DFT results

Compound, Case, Method, Remark, Result
structural model 2 of SiO2 on (001)-oriented Si, "Si atom (bonded to 2 O at 1.60 to 1.62 Å, 1 N at 1.72 Å and 1 Si at 2.39 Å; bonded to the added N; 0.6 Å into the Si from the interface) at a regular Si-Si bond with added H and NH2 (charge 0; 0.4 Å into the Si from the interface) in a stack", HSE06 ΔSCF, atoms' shifts narrowly missed their lab check; one small model of the interface; the frozen core made Si's shifts 12% too large in test molecules, Si 2p binding energy shift with respect to the average in the interior of defect-free silicon 2.09 eV
Si-I, "fluorine interstitial neighboring a fluorine interstitial (F_i–F_i), charge 0, atom: Si with 2 F at 1.74 to 2.13 Å and 3 Si at 2.32 to 2.36 Å, 1.7 Å from the defect", r²SCAN ΔSCF, such values missed their lab check; one k-point can split like atoms by about 0.3 eV; the frozen core may make Si's shifts 10 to 20% too large, "Si 2p core-level shift relative to the perfect crystal 1.24 eV; Si 2p BE shift due to initial-state effects, relative to the perfect lattice 1.01 eV; core-hole screening component of the silicon 2p XPS chemical shift vs. the defect-free crystal 0.23 eV"